Calculations on Br_O in monoclinic HfO2 (3-coordinate O site, mean O–Hf bond length 2.08 Å, spin-only moments 1 μB (charge 0) and 0 μB (charge -1)) with HSE06 (remark: such energies were too low in their lab check) yield a vertical photoionisation energy for electron release from charge state -1 of 0.90 eV.